Computed values

Crystal & Symmetry & Functional & Result \\
\hline
Fe3Pd3Pt2 & Cmmm & r²SCAN & plasma energy 5.75 eV; Fermi-surface rms average of vF 5.94 ×10⁵ m/s; product of electrical resistivity ρ and carrier mean free path λ 11.3 ×10⁻¹⁶ Ω m²; lowest Drude plasma frequency 5.64 eV; largest principal value of ωp 5.90 eV; resistivity–mean free path product along the best axis 9.98 ×10⁻¹⁶ Ω m² \\
SnBiSb & P3m1 & r2SCAN+rVV10 & plasma energy 9.56 eV; Fermi-surface rms average of vF 14.1 ×10⁵ m/s; product of electrical resistivity ρ and carrier mean free path λ 7.99 ×10⁻¹⁶ Ω m²; lowest Drude plasma frequency 9.40 eV; largest principal value of ωp 9.88 eV; resistivity–mean free path product along the best axis 7.65 ×10⁻¹⁶ Ω m² \\
Hf3Zr7Ga3Sb3 & P-62m & r²SCAN & plasma energy 2.36 eV; Fermi-surface rms average of vF 3.17 ×10⁵ m/s; product of electrical resistivity ρ and carrier mean free path λ 29.7 ×10⁻¹⁶ Ω m²; lowest Drude plasma frequency 2.08 eV; largest principal value of ωp 2.84 eV; resistivity–mean free path product along the best axis 22.5 ×10⁻¹⁶ Ω m² \\
CrTh2N3 & Immm & r²SCAN & plasma energy 2.45 eV; Fermi-surface rms average of vF 5.26 ×10⁵ m/s; product of electrical resistivity ρ and carrier mean free path λ 43.6 ×10⁻¹⁶ Ω m²; lowest Drude plasma frequency 0.84 eV; largest principal value of ωp 3.34 eV; resistivity–mean free path product along the best axis 25.0 ×10⁻¹⁶ Ω m² \\
Mn2Ir9Zn & P4/mmm & r²SCAN & plasma energy 3.80 eV; Fermi-surface rms average of vF 2.72 ×10⁵ m/s; product of electrical resistivity ρ and carrier mean free path λ 10.6 ×10⁻¹⁶ Ω m²; lowest Drude plasma frequency 3.75 eV; largest principal value of ωp 3.82 eV; resistivity–mean free path product along the best axis 10.5 ×10⁻¹⁶ Ω m² \\
Sr8Rh3NbO16 & I-42m & r²SCAN & plasma energy 1.55 eV; Fermi-surface rms average of vF 2.41 ×10⁵ m/s; product of electrical resistivity ρ and carrier mean free path λ 53.7 ×10⁻¹⁶ Ω m²; lowest Drude plasma frequency 0.09 eV; largest principal value of ωp 1.90 eV; resistivity–mean free path product along the best axis 35.9 ×10⁻¹⁶ Ω m² \\
La2Pt6ZnB & R-3m & r²SCAN & plasma energy 3.11 eV; Fermi-surface rms average of vF 4.91 ×10⁵ m/s; product of electrical resistivity ρ and carrier mean free path λ 26.6 ×10⁻¹⁶ Ω m²; lowest Drude plasma frequency 2.46 eV; largest principal value of ωp 3.39 eV; resistivity–mean free path product along the best axis 23.0 ×10⁻¹⁶ Ω m² \\
ZrCoBN & P4/nmm & r²SCAN & plasma energy 4.30 eV; Fermi-surface rms average of vF 3.48 ×10⁵ m/s; product of electrical resistivity ρ and carrier mean free path λ 10.2 ×10⁻¹⁶ Ω m²; lowest Drude plasma frequency 4.25 eV; largest principal value of ωp 4.32 eV; resistivity–mean free path product along the best axis 9.97 ×10⁻¹⁶ Ω m² \\
Rh2GeAs & P21/m & r²SCAN & plasma energy 3.57 eV; Fermi-surface rms average of vF 6.72 ×10⁵ m/s; product of electrical resistivity ρ and carrier mean free path λ 26.6 ×10⁻¹⁶ Ω m²; lowest Drude plasma frequency 2.21 eV; largest principal value of ωp 4.85 eV; resistivity–mean free path product along the best axis 14.8 ×10⁻¹⁶ Ω m² \\
Sc6CoIn2 & P-62m & r²SCAN & plasma energy 2.64 eV; Fermi-surface rms average of vF 3.33 ×10⁵ m/s; product of electrical resistivity ρ and carrier mean free path λ 26.6 ×10⁻¹⁶ Ω m²; lowest Drude plasma frequency 1.58 eV; largest principal value of ωp 3.99 eV; resistivity–mean free path product along the best axis 12.9 ×10⁻¹⁶ Ω m² \\
Mg4Ir2GeSi & P-6m2 & r²SCAN & plasma energy 5.12 eV; Fermi-surface rms average of vF 9.07 ×10⁵ m/s; product of electrical resistivity ρ and carrier mean free path λ 18.4 ×10⁻¹⁶ Ω m²; lowest Drude plasma frequency 0.98 eV; largest principal value of ωp 6.23 eV; resistivity–mean free path product along the best axis 12.6 ×10⁻¹⁶ Ω m² \\
Sr4NiFe3O12 & Im-3m & r2SCAN+U & plasma energy 3.28 eV; Fermi-surface rms average of vF 4.42 ×10⁵ m/s; product of electrical resistivity ρ and carrier mean free path λ 26.1 ×10⁻¹⁶ Ω m²; spin polarisation of the current 92 % \\